DFT results

Compound & System & Functional & Remark & Result \\
\hline
gaseous CF3OH & name: trifluoromethanol & ωB97M-V//ωB97X-D3(BJ) & - & contribution of carbon 2p atomic orbitals to the molecular orbital holding the excess electron in the dissociated anion 31 %; contribution of oxygen 2p atomic orbitals to the molecular orbital holding the excess electron in the dissociated anion 25 %; contribution of carbon 2s atomic orbitals to the molecular orbital holding the excess electron in the dissociated anion 19 %; contribution of fluorine 2p atomic orbitals to the molecular orbital holding the excess electron in the dissociated anion 16 %; excess-electron orbital weight outside the occupied shells of the isolated atoms (dissociated anion) 9 %; rms radius of the added electron's orbital after fragmentation of the anion 1.4 angstrom \\
gaseous CuCp(SMe2) & name: (cyclopentadienyl)(dimethyl sulfide)copper & ωB97M-V//ωB97X-D3(BJ) & - & contribution of carbon 2p atomic orbitals to the molecular orbital holding the excess electron in the dissociated anion 43 %; contribution of copper 3d atomic orbitals to the molecular orbital holding the excess electron in the dissociated anion 30 %; contribution of sulfur 3p atomic orbitals to the molecular orbital holding the excess electron in the dissociated anion 25 %; rms radius of the added electron's orbital after fragmentation of the anion 2.3 angstrom \\
gaseous Pt(CO)4 & name: tetracarbonylplatinum & ωB97M-V//ωB97X-D3(BJ) & - & contribution of carbon 2p atomic orbitals to the molecular orbital holding the excess electron in the dissociated anion 64 %; contribution of oxygen 2p atomic orbitals to the molecular orbital holding the excess electron in the dissociated anion 24 %; excess-electron orbital weight outside the occupied shells of the isolated atoms (dissociated anion) 13 %; rms radius of the added electron's orbital after fragmentation of the anion 2.4 angstrom \\
gaseous GeCpMe3 & name: (cyclopentadienyl)trimethylgermane & ωB97M-V//ωB97X-D3(BJ) & the ion is at best metastable & contribution of carbon 2p atomic orbitals to the molecular orbital holding the excess electron in the dissociated anion 62 %; contribution of germanium 4p atomic orbitals to the molecular orbital holding the excess electron in the dissociated anion 20 %; contribution of germanium 4s atomic orbitals to the molecular orbital holding the excess electron in the dissociated anion 10 %; rms radius of the added electron's orbital after fragmentation of the anion 2.5 angstrom \\
gaseous Pt(C2H4)(CO)3 & name: tricarbonyl(ethylene)platinum & ωB97M-V//ωB97X-D3(BJ) & - & contribution of carbon 2p atomic orbitals to the molecular orbital holding the excess electron in the dissociated anion 62 %; contribution of oxygen 2p atomic orbitals to the molecular orbital holding the excess electron in the dissociated anion 24 %; excess-electron orbital weight outside the occupied shells of the isolated atoms (dissociated anion) 13 %; rms radius of the added electron's orbital after fragmentation of the anion 2.4 angstrom \\
gaseous CH2FI & name: fluoroiodomethane & ωB97M-V//ωB97X-D3(BJ) & - & contribution of carbon 2p atomic orbitals to the molecular orbital holding the excess electron in the dissociated anion 83 %; contribution of fluorine 2p atomic orbitals to the molecular orbital holding the excess electron in the dissociated anion 11 %; rms radius of the added electron's orbital after fragmentation of the anion 1.1 angstrom \\